Computed values

Task: estimate the MACE-MPA-0 (machine-learned potential) result for the (001) surface plane of rock-salt zirconium mononitride in Fm-3m, No. 225 (20.5 Å thick layer).
Answer: surface formation energy 1.4 J/m²

Q: What does PBE+SOC give for the (100) surface of epsilon-HfH2 in I4/mmm (8.7 Å film)?
A: The surface formation energy is 1.9 J/m².

Q: What does PBEsol give for the (10-10) surface plane of NbCrGe in P-62m, No. 189 (11.6 Å thick layer) (remark: doubtful)?
A: The surface formation energy is 2.8 J/m².

Task: estimate the rev-vdW-DF2 result for the (10-10) surface plane of InScS3 in P63/mmc, No. 194 (7.2 Å thick layer) (remark: doubtful: it includes the strain energy of another functional's geometry).
Answer: surface formation energy 0.5 J/m²

Task: estimate the PBEsol result for the (11-20) surface plane of BaCaF4 in R-3m, No. 166 (6.2 Å thick layer).
Answer: surface formation energy 0.4 J/m²

Task: estimate the SevenNet-l3i5 (machine-learned potential) result for the (110) surface plane of HfPdAl in F-43m, No. 216 (6.5 Å thick layer).
Answer: surface formation energy 1.4 J/m²

Task: estimate the PET-MAD-S 1.6 (machine-learned potential) result for the (11-20) surface plane of MgCdZn2S4 in P3m1, No. 156 (6.0 Å thick layer).
Answer: surface formation energy 0.5 J/m²

Q: What does r2SCAN give for the (11-20) surface plane of MgZnSSe in P3m1, No. 156 (4.0 Å thick layer)?
A: The surface formation energy is 0.4 J/m².

Q: What does PBEsol give for the (10-11) surface of Au4Cu in R-3m (10.1 Å film) (remark: doubtful: it includes the strain energy of another functional's geometry)?
A: The surface formation energy is 1.5 J/m².
As measured, Cu0.2Au0.8 (alloy) has a mean surface energy of 1.14 J/m² (1123 K).

Q: What does SevenNet-l3i5 (machine-learned potential) give for the (10-10) surface plane of CoZnTe2 in P-3m1, No. 164 (3.6 Å thick layer)?
A: The surface formation energy is 0.4 J/m².

Task: estimate the r2SCAN+D4 result for the (001) surface plane of B1 cesium iodide (15.6 Å thick layer) (remark: doubtful: it includes the strain energy of another functional's geometry).
Answer: surface formation energy 0.1 J/m²

Task: estimate the PBE result for the (100) surface plane of InTaO2S2 in Cmmm, No. 65 (10.1 Å thick layer).
Answer: surface formation energy 0.9 J/m²

Q: What does PBEsol give for the (110) surface plane of VTaC2 in P4/mmm, No. 123 (4.4 Å thick layer) (remark: doubtful: it includes the strain energy of another functional's geometry)?
A: The surface formation energy is 1.9 J/m².

Q: What does PBE+D3(BJ) give for the (110) surface of CaGeN2 in I-42d (7.7 Å film)?
A: The surface formation energy is 1.7 J/m².

Task: estimate the r2SCAN result for the (010) surface of Mg5S3Se2 in Cm (4.1 Å film) (remark: doubtful: it includes the strain energy of another functional's geometry).
Answer: surface formation energy 0.5 J/m²

Q: What does PBE give for the (110) surface of BN in F-43m (7.7 Å film)?
A: The surface formation energy is 2.8 J/m².

Task: estimate the LDA result for the (111) surface plane of Cs2SeBr6 (cesium hexabromoselenate) in Fm-3m, No. 225 (6.2 Å thick layer) (remark: doubtful: it includes the strain energy of another functional's geometry).
Answer: surface formation energy 0.1 J/m²

Q: What does PBE give for the (11-20) surface of Ga2AlP2Sb in P3m1 (6.1 Å film)?
A: The surface formation energy is 0.6 J/m².

Q: What does PBE give for the (100) surface of MgSb2O6 in P42/mnm (7.0 Å film) (remark: doubtful: it includes the strain energy of another functional's geometry)?
A: The surface formation energy is 1.1 J/m².

Q: What does PBE give for the (111) surface plane of Co (cobalt) in Fm-3m, No. 225 (8.0 Å thick layer) (remark: doubtful: it includes the strain energy of another functional's geometry)?
A: The surface formation energy is 2.0 J/m².
In experiments on Co (Fm-3m), the mean surface energy is 2.282 J/m² (high temperature, near melting point).

Task: estimate the PBEsol result for the (11-20) surface plane of NaBeAs in P63/mmc, No. 194 (9.6 Å thick layer).
Answer: surface formation energy 0.9 J/m²

Task: estimate the SevenNet-l3i5 (machine-learned potential) result for the (010) surface plane of HfNb2TiC4 in C2/m, No. 12 (6.3 Å thick layer).
Answer: surface formation energy 2.8 J/m²

Q: What does PBE give for the (100) surface of NbNiAl2 in I-4m2 (3.8 Å film) (remark: doubtful: it includes the strain energy of another functional's geometry)?
A: The surface formation energy is 1.7 J/m².

Q: What does BLYP give for the (110) surface of RuRhAl2 in P4/mmm (4.2 Å film) (remark: doubtful: it includes the strain energy of another functional's geometry)?
A: The surface formation energy is 1.6 J/m².